Computed values

- 3C-SiC (space group F-43m), In on C's site, charge +2, 3 unpaired electrons, no free-carrier scattering, 1e20 defects/cm³: PBEsol (partly with r2SCAN force constants) + T-matrix and Boltzmann transport (remark: the same calculation in r2SCAN missed its lab check on dopants that give free carriers; leaves out scattering by the defect's spin or reorientation; may not be converged in the phonon mesh; from a small supercell, whose images affect the defect strongly) lattice thermal conductivity at 300 K (with only the defect's mass change) 182 W/(m K)